Si2CN4 [Aea2], interstitial W | r2SCAN with HSE06 band edges (remark: a lower state may be missing; spin-orbit coupling matters here, and is left out; less sure for a partly filled d or f shell; the host's gap may be too narrow) | (1+/0) thermodynamic transition level above the valence band edge: 1.93 eV | (1+/0) thermodynamic transition level below the conduction band edge: 3.85 eV | (0/1−) thermodynamic transition level above the valence band edge: 4.07 eV | (0/1−) thermodynamic transition level below the conduction band edge: 1.71 eV
wurtzite ZnO [P63mc], vanadium (V, which isn't a vacancy) on Zn's site, net spin 0 μB at charge +3 and 1 μB at charge +2 | HSE06 | (3+/2+) thermodynamic transition level above the valence band edge: 0.68 eV | (3+/2+) thermodynamic transition level below the conduction band edge: 1.86 eV